First-principles data

r2SCAN gives VTiLa2O6 (space group P4/mmm) (remark: doubtful: it includes the strain energy of another functional's geometry) a formation energy of -3.42 eV atom⁻¹.